First-principles data

Q: What does DFT-PBEsol give for cubic SrTiO3 [Pm-3m] (+2.4% uniaxial strain along [111], other dimensions held)?
A: The energy difference ΔE with respect to the unstrained lattice is 6.731 meV atom⁻¹ and the σ (uniaxial, tension positive) is 7.630 GPa.